First-principles data

- SrHg(SCN)$_{4}$ (I222): r2SCAN, of the electrons alone, at long wavelengths refractive index 1.828, optical birefringence 0.426
- NaPbP (R3m): r2SCAN, of the electrons alone, at long wavelengths refractive index 3.221, optical birefringence 0.733